Calculated properties

vacancy-ordered double perovskite Rb2WCl6 in Fm-3m by r²SCAN+rVV10 → density of states N(E) averaged over approximately EF ± 0.2 eV 1.187 states/eV per atom
PtNiGeSi in P21/m, (010) surface, 5.4 Å film by GGA-PBEsol → density of states N(E) averaged over approximately EF ± 0.2 eV 0.582 states/eV per atom
HfSnSe2Te2 in Pm, sheet, 1 layer by r²SCAN (remark: doubtful) → density of states N(E) averaged over approximately EF ± 0.2 eV 0.229 states/eV per atom
monoclinic cobalt monogermanide (100) surface, 11.4 Å film by MS2 → density of states N(E) averaged over approximately EF ± 0.2 eV 0.578 states/eV per atom
MgHg2 (110) surface in No. 139, 11.1 Å film by GGA-PBEsol → density of states N(E) averaged over approximately EF ± 0.2 eV 0.350 states/eV per atom
RhCo, slab cut parallel to the (001) plane, about 8 Å thick ({10-11} on the underlying hexagonal axes), with Pt for the outermost Co by GGA-PBEsol → density of states N(E) averaged over approximately EF ± 0.2 eV 1.331 states/eV per atom, near-EF spin polarization -6.55 %, largest local magnetic moment (spin contribution) 1.891 μB
HfZrTaSe6 in No. 8 by PBE+D3(BJ) → density of states N(E) averaged over approximately EF ± 0.2 eV 0.316 states/eV per atom
TiNiSi2 (100) surface in No. 31, 7.6 Å film by GGA-PBE → density of states N(E) averaged over approximately EF ± 0.2 eV 0.465 states/eV per atom
CeFe2Si2 in I4/mmm, (101) surface, 10.9 Å film by LDA (remark: doubtful) → density of states N(E) averaged over approximately EF ± 0.2 eV 1.441 states/eV per atom
ZrNbCN in No. 123 by rSCAN → density of states N(E) averaged over approximately EF ± 0.2 eV 0.359 states/eV per atom, Fermi velocity averaged over the Fermi surface 8.112 10⁵ m/s
VSnS2Se2 in No. 12, two-dimensional crystal, 2 layers by LDA → density of states N(E) averaged over approximately EF ± 0.2 eV 0.552 states/eV per atom, near-EF spin polarization 13.95 %, largest local magnetic moment (spin contribution) 0.394 μB
Hf2TiCN2 (001) surface in No. 139, 13.7 Å film by LDA → density of states N(E) averaged over approximately EF ± 0.2 eV 0.292 states/eV per atom